Simulation summary

1. hexagonal KAuTe in P6_3/mmc: r2SCAN+rVV10 modulus of elasticity in shear 18.2 GPa, Young modulus 46.4 GPa, Poisson coefficient 0.27, mass per unit volume 6.63 g/cm^3, hydrostatic bulk modulus 26.3 GPa, universal elastic anisotropy index 1.4
2. hexagonal Ca2NAt in P6_3/mmc: r2SCAN shifted to the HSE06 gap ordinary refractive index at 589 nm 2.54, c-axis refractive index at 589 nm 2.61
3. monoclinic La3FeAu in C2/m: r2SCAN total magnetic moment per atom 0.00 μ_B/atom
4. hexagonal zirconium(IV) sulfide in P6_3mc: r2SCAN+rVV10 shifted to the HSE06 gap ordinary refractive index at 589 nm 3.42, c-axis refractive index at 589 nm 2.78 [experiment: ZrS2 (P-3m1): refractive index 3.14 (in the basal plane), refractive index 1.74 (along c)]